DFT results

Q: What does HSE06 give for Pb_Bi in a sheet of GeBi2Te4 (biaxially strained in plane by +1%, doped at 1 in 8) (remark: doubtful)?
A: The net spin magnetisation per cell is 0.500 μB and the highest spin magnetic moment among all atomic sites is 0.034 μB.

Task: estimate the PBE result for N substituting for O (site 3 of 3) in Ruddlesden–Popper Sr3Ti2O7 (I4/mmm) (7.14% N).
Answer: net spin magnetisation per cell 1 μB and highest spin magnetic moment among all atomic sites 0.555 μB

Task: estimate the r2SCAN result for neutral Y_i in YTaO4 (yttrium tantalate) (P2_1) (supercell of 24 atoms).
Answer: net spin magnetisation per cell 1 μB and highest spin magnetic moment among all atomic sites 0.204 μB

Task: estimate the PBE result for N substituting for O in anatase TiO2 (I41/amd) (under +2.4% of biaxial strain in the (001) plane, 5% N).
Answer: net spin magnetisation per cell 1 μB

Task: estimate the revTPSS result for Al_Ge in Li4GeO4 (lithium orthogermanate) (Cmcm) (1 out of 4).
Answer: net spin magnetisation per cell 1 μB and highest spin magnetic moment among all atomic sites 0.206 μB

Task: estimate the LDA result for a neutral Hf vacancy in rutile HfO2 (P42/mnm) (24-atom cell) (remark: doubtful: the moment doesn't fit the electron count, so bands are partly filled on this k-mesh).
Answer: net spin magnetisation per cell 3.659 μB and highest spin magnetic moment among all atomic sites 0.563 μB

Task: estimate the PBE result for Si_Bi in a sheet of Bi2Te3 (bismuth(III) telluride) (12.5% Si-doped) (remark: doubtful: the moment doesn't fit the electron count, so bands are partly filled on this k-mesh).
Answer: net spin magnetisation per cell 0.778 μB and highest spin magnetic moment among all atomic sites 0.129 μB

Task: estimate the LDA result for Sb_Hf in HfSnS4 (P-3m1) (11.1% Sb-doped) (remark: doubtful).
Answer: net spin magnetisation per cell 0.486 μB and highest spin magnetic moment among all atomic sites 0.059 μB

Q: What does vdW-DF-C09 give for Cd_In in a sheet of ordered In0.5Ga0.5Se (1 out of 9) (remark: doubtful: a missing or small moment may come from starting with too little spin, or none)?
A: The net spin magnetisation per cell is 0.000 μB and the highest spin magnetic moment among all atomic sites is 0.000 μB.

Q: What does HSE06 give for neutral V_S in a sheet of ZrS2 (zirconium(IV) sulfide) (supercell of 36 atoms)?
A: The net spin magnetisation per cell is 0.000 μB and the highest spin magnetic moment among all atomic sites is 0.000 μB.

Q: What does WC give for La_Ca in cotunnite-type calcium hydride (1 out of 8) (remark: doubtful)?
A: The net spin magnetisation per cell is 0.303 μB and the highest spin magnetic moment among all atomic sites is 0.049 μB.

Task: estimate the r²SCAN+D3(BJ) result for Si substituting for P (next to 4 Ga) in Ga3AlP4 (P-4m2) (1 in 16) (remark: doubtful).
Answer: net spin magnetisation per cell 0.261 μB and highest spin magnetic moment among all atomic sites 0.047 μB

Q: What does r2SCAN give for N_O (4-fold site) in ordered Sn0.5Si0.5O2 (P-42_1m) (12.5% N-doped)?
A: The net spin magnetisation per cell is 1 μB and the highest spin magnetic moment among all atomic sites is 0.574 μB.

Q: What does PBEsol give for neutral V_N (site 1 of 4) in α-silicon nitride (supercell of 28 atoms)?
A: The net spin magnetisation per cell is 0.999 μB and the highest spin magnetic moment among all atomic sites is 0.199 μB.

Task: estimate the r2SCAN result for Sr3In6PbAs5 (P31m) (pair in the close arrangement) (remark: doubtful).
Answer: net spin magnetisation per cell 0.445 μB, highest spin magnetic moment among all atomic sites 0.054 μB and binding energy E_b of the defect pair (negative for attraction) -0.116 eV

Q: What does PBE give for H_O (site 4 of 5) in SiO2 (silicon dioxide) (C2) (1 out of 16)?
A: The net spin magnetisation per cell is 1 μB and the highest spin magnetic moment among all atomic sites is 0.203 μB.

Task: estimate the AM05 result for Bi_Te in coloradoite (mercuric telluride) (25% Bi-doped) (remark: doubtful: the smearing may have much effect on the result).
Answer: net spin magnetisation per cell 0.001 μB and highest spin magnetic moment among all atomic sites 0.000 μB

Q: What does r²SCAN+rVV10 give for neutral V_Ga (site 2 of 2) in YGa4AlN6 (Cm) (supercell of 36 atoms)?
A: The net spin magnetisation per cell is 3 μB and the highest spin magnetic moment among all atomic sites is 0.574 μB.

Task: estimate the r2SCAN result for I_Se in MnSe (manganese(II) selenide) (R-3m) (1 out of 14) (remark: doubtful).
Answer: net spin magnetisation per cell 0.010 μB and highest spin magnetic moment among all atomic sites 4.346 μB

Task: estimate the LAK result for neutral V_W (site 2 of 3) in ordered W0.75Mo0.25O3 (P4mm) (supercell of 32 atoms).
Answer: net spin magnetisation per cell 1.998 μB and highest spin magnetic moment among all atomic sites 0.382 μB

Q: What does LDA give for a neutral As vacancy (site 3 of 5) in In5GaPAs5 (P3m1) (36-atom cell) (remark: doubtful: the moment doesn't fit the electron count, so bands are partly filled on this k-mesh)?
A: The net spin magnetisation per cell is 0.624 μB and the highest spin magnetic moment among all atomic sites is 0.118 μB.

Q: What does r2SCAN give for neutral V_N (next to 1 Al and 3 B) in AlBN2 (R3m) (supercell of 28 atoms)?
A: The net spin magnetisation per cell is 0.999 μB and the highest spin magnetic moment among all atomic sites is 0.097 μB.

Q: What does r2SCAN give for In_Ti in ThTi2O6 (thorium titanate) (C2/c) (25% In-doped)?
A: The net spin magnetisation per cell is 1 μB and the highest spin magnetic moment among all atomic sites is 0.449 μB.

Task: estimate the PBE result for Sb substituting for Se (next to 1 Cd and 3 Zn) in CdZn5S4Se2 (P3m1) (1 in 6) (remark: doubtful: the moment doesn't fit the electron count, so bands are partly filled on this k-mesh).
Answer: net spin magnetisation per cell 0.641 μB and highest spin magnetic moment among all atomic sites 0.126 μB